NaNi2S2 (space group No. 164), (0001) slab, slab: large by the study of adsorption in BEEF-vdW (on RPBE's structures) → spread of the adsorption energy of Cl over BEEF-vdW's ensemble 0.16 eV
HfNi2Al5 (space group No. 139), (001) slab, slab: large by the study of adsorption in BEEF-vdW (on RPBE's structures) → spread of the adsorption energy of Cl over BEEF-vdW's ensemble 0.19 eV
YNiAl4 (space group No. 63), (010) slab, slab: large by the study of adsorption in BEEF-vdW (on RPBE's structures) → spread of the adsorption energy of Cl over BEEF-vdW's ensemble 0.30 eV
Li2Au4In3 (space group No. 12), (100) slab, slab: large by the study of adsorption in BEEF-vdW (on RPBE's structures) → spread of the adsorption energy of Cl over BEEF-vdW's ensemble 0.26 eV